crystal  case  functional  remark  result
Pt(MeCp)Me3 adsorbed on bare TiN(100)  coverage 0.86 per nm², intact  r2SCAN+rVV10  partly dissociated, with a bond stretched by over 18%  energy cost of deforming the surface to its adsorbed geometry 1.11 eV; deformation energy of the adsorbate 4.59 eV; interaction energy (E_int) of the distorted fragments, adsorbate and surface -7.89 eV; adsorption energy contribution from nonlocal vdW correlation -0.98 eV
NH3/Cu(111), clean surface  non-dissociative adsorption, θ = 1.14 nm⁻²  r2SCAN+rVV10  -  energy cost of deforming the surface to its adsorbed geometry 0.07 eV; deformation energy of the adsorbate 0.01 eV; interaction energy (E_int) of the distorted fragments, adsorbate and surface -0.89 eV; adsorption energy contribution from nonlocal vdW correlation -0.16 eV; ΔE_ZPE on adsorption 0.09 eV; largest harmonic wavenumber of the adsorbed species 3556 cm-1
H2O/Re(0001), clean surface  non-dissociative adsorption, θ = 0.95 nm⁻²  r2SCAN+rVV10  -  energy cost of deforming the surface to its adsorbed geometry 0.04 eV; deformation energy of the adsorbate 0.01 eV; interaction energy (E_int) of the distorted fragments, adsorbate and surface -0.76 eV; adsorption energy contribution from nonlocal vdW correlation -0.16 eV; ΔE_ZPE on adsorption 0.08 eV; largest harmonic wavenumber of the adsorbed species 3760 cm-1
SiMe3(NMe2) adsorbed on Ge(100)-(2×1), with one OH and one H on each dimer, and every OH on the same side of the row  non-dissociative adsorption, θ = 0.78 nm⁻²  r2SCAN+rVV10  -  energy cost of deforming the surface to its adsorbed geometry 0.14 eV; deformation energy of the adsorbate 0.03 eV; interaction energy (E_int) of the distorted fragments, adsorbate and surface -1.01 eV; adsorption energy contribution from nonlocal vdW correlation -0.37 eV
BuPO3H2 adsorbed on dried amorphous SiO2, with strained, exposed Si and 1.4 free OH per nm²  non-dissociative adsorption, θ = 0.69 nm⁻²  r2SCAN+rVV10  one small patch, and a learned potential made the glass; the surface is metastable, as it has a lower form; at best metastable, as a reacted form is lower in r2SCAN+rVV10  energy cost of deforming the surface to its adsorbed geometry 1.42 eV; deformation energy of the adsorbate 0.54 eV; interaction energy (E_int) of the distorted fragments, adsorbate and surface -4.44 eV; adsorption energy contribution from nonlocal vdW correlation -0.42 eV
C2H4 adsorbed on hydroxylated wurtzite ZnO(10-10), with 3.0 terminal OH, 3.0 bridging OH and 3.0 H2O per nm²  coverage 0.75 per nm², intact  r2SCAN+rVV10  -  energy cost of deforming the surface to its adsorbed geometry 0.01 eV; deformation energy of the adsorbate 0.00 eV; interaction energy (E_int) of the distorted fragments, adsorbate and surface -0.35 eV; adsorption energy contribution from nonlocal vdW correlation -0.17 eV; ΔE_ZPE on adsorption 0.03 eV; largest harmonic wavenumber of the adsorbed species 3213 cm-1
OH on clean Si0.5Ge0.5(100)-p(2×2) with buckled dimers  non-dissociative adsorption, θ = 0.82 nm⁻²  r2SCAN+rVV10  one random arrangement of the alloy  energy cost of deforming the surface to its adsorbed geometry 0.66 eV; deformation energy of the adsorbate 0.00 eV; interaction energy (E_int) of the distorted fragments, adsorbate and surface -5.04 eV; adsorption energy contribution from nonlocal vdW correlation -0.07 eV; ΔE_ZPE on adsorption 0.14 eV; largest harmonic wavenumber of the adsorbed species 3806 cm-1
C2H6 adsorbate on a fluorinated m-HfO2(-111) slab, 18.3 F atoms/nm²  non-dissociative adsorption, θ = 0.76 nm⁻²  r2SCAN+rVV10  the surface is metastable, as it has a lower form  energy cost of deforming the surface to its adsorbed geometry 0.02 eV; deformation energy of the adsorbate 0.01 eV; interaction energy (E_int) of the distorted fragments, adsorbate and surface -0.30 eV; adsorption energy contribution from nonlocal vdW correlation -0.19 eV